Ga₄In₃SbAs₆ in Cm by PBEsol → lowest optical phonon at the zone centre (negative if imaginary) 34.00 cm⁻¹